Computed values

## triclinic Au₂HPS₄ (space group P1, No. 1)
DFT-PBEsol results
Debye temperature from elastic wave velocities: 131.6 K

## rhombohedral ordered In₀.₄Al₀.₆P (space group R3m, No. 160)
r2SCANh+SOC results
calculated E_g: 2.06 eV

## tetragonal TaTi₂Al₄ (space group I4/mmm, No. 139)
PET-OMAD-S (machine-learned potential) results
compression modulus: 118 GPa

## rhombohedral BeZn₄S₄Te (space group R3m, No. 160)
r2SCAN+rVV10 results
mean atomic volume: 20.0 Å³/atom

## HfSnPtS6 (space group P3m1)
rVV10 results
remark: without LO-TO splitting
highest Γ-point phonon frequency: 339 1/cm

## monoclinic ordered Mg₀.₇₅Zn₀.₂₅O (space group C2/m, No. 12), (100) in-plane biaxial strain of -0.75%
HSE06+BSE results
index of refraction at 589 nm (excitons included): 1.901

## orthorhombic LaCuIn₃ (space group Fmm2, No. 42)
DFT-r2SCAN results
mean atomic volume: 23.9 Å³/atom

## triclinic MgBe₃P₂N₆ (space group P1, No. 1)
DFT-PBEsol results
hole eff. mass (directional harmonic avg.): 2.530 m_0
Hill shear modulus: 141.5 GPa
polycrystalline Young's modulus (Hill): 345.1 GPa
highest Γ-point phonon frequency of the simulation cell: 1054 1/cm
alloy formation enthalpy from the Cmc21 parent compounds Mg₂PN₃ and Be₂PN₃: 37.53 meV per atom
VRH Poisson's ratio: 0.220